First-principles data

crystal	symmetry	case	functional	energy of adsorption of CH3 at a metal or metalloid ion site [eV]
orthorhombic YMoO3(121)	#62	on: cation	r2SCAN+U	0.01